Calculated properties

C5Fe2GeTi5 [P4/mmm, no. 123], double counting: fixed, bands: r2scan, kelvin: 600
functional: r2SCAN+DMFT at 600 K with a fixed double counting, paramagnetic
band gap of the paramagnetic state from DMFT: 0.0 eV
largest long-lived local moment of the paramagnet along a single axis from dynamical mean-field theory: 0.84 μB
largest DMFT instantaneous on-site magnetic moment (z component): 1.90 μB

Cu2PtSi [C2/c, no. 15]
functional: DFT (r2SCAN)
E_f: -0.34 eV/atom

Pb4OSe3 [Pm-3m], (310) surface
functional: r2SCAN+rVV10
remark: perhaps lowered by a distortion
surface energy γ: 0.34 J/m2

NaLaCr2O4 [P4/mmm]
functional: r2SCAN+U
net magnetization: 0.00 μB per atom